Computed values

[DFT-r2SCAN] Ni7Nb (No. 187), neutral Ni vacancy (VNi) (site 1 of 3), 24-atom cell, Nb-rich: defect formation energy = 1.65 eV
[HISS] Mg4Pt2GaGe, (11-20) film, about 11 Å thick (on the ordered crystal's own axes) (remark: doubtful): average DOS within approximately ±0.2 eV of the Fermi level = 0.298 states/eV per atom